DFT results

Q: What does DFT-PBEsol give for the (100) surface of BaPd2GaSb (P4/nmm) (6.9 Å film)?
A: The surface energy is 0.9 J m⁻².

Task: estimate the DFT-PBEsol result for the neutral yttrium self-interstitial in monoclinic YPd₃Au₄ (C2/m, #12) (32-atom cell, from the pure elements) (remark: doubtful: a label or description may not fit the structure that was computed).
Answer: formation energy -0.7 eV